| compound | symmetry | system | method | phonon frequency below which 50% of the heat is carried for a grain size of 100 nm [cm⁻¹] | phonon frequency below which 90% of the heat is carried for a grain size of 100 nm [cm⁻¹] |
|---|---|---|---|---|---|
| tetragonal CsYSe4 | P4/nbm | at a temperature of 600 K | r2SCAN+rVV10 | 41 | 102 |